Computed values

scalar-relativistic r2SCAN gives an isolated pair of neutral Ti and Au atoms (lowest electronic state found, classical scattering by the repulsive part of the potential, Au striking Ti at rest, by laboratory energy) (remark: not checked against measurements) an elastic stopping cross section at 511 eV of 696 eV Å², an elastic stopping cross section at 1534 eV of 1340 eV Å², an elastic stopping cross section at 5115 eV of 2520 eV Å² and an elastic stopping cross section at 15345 eV of 4070 eV Å².